Within HSE06, Ca_La-N_O in rhombohedral perovskite lanthanum aluminate (minimum-energy configuration at every charge state) (remark: rough, as the host's stress is far from linear; depends on the cell's size; not checked against measurements) is found to have a linear pressure coefficient of ε(+3/+2) − E_VBM of -17 meV/GPa and a ∂(E_CBM − ε(+3/+2))/∂P of 8 meV/GPa.